Computed values

## TcVCl6 [P312]
r²SCAN+U results
largest local moment: 2.35 μB
saturation magnetization: 0.00 T